{"formula": "BaO", "sg": "Fm-3m, no. 225", "case": "temperature: 1200", "xc": "PET-OMAD, anharmonic (SCPH) (on a structure that the potential relaxed and DFT didn't)", "static frequency of the softest supercell mode at 1200 K from SCPH with an MLIP [1/cm]": 31, "static frequency of the softest cell-doubling mode at 1200 K (SCPH, machine-learned potential) [1/cm]": 51, "lowest static optical phonon frequency at Γ (SCPH, ML potential, 1200 K) [1/cm]": 105, "static SCPH frequency of the lowest zone-center optical mode (when polar) at 1200 K using an MLIP [1/cm]": 105, "degree of anharmonicity σ at 1200 K from SCPH with a machine-learning potential": 0.59, "mean atomic volume at 1200 K by SCPH with a machine-learned force field (MLFF) [Å3/atom]": 22.01}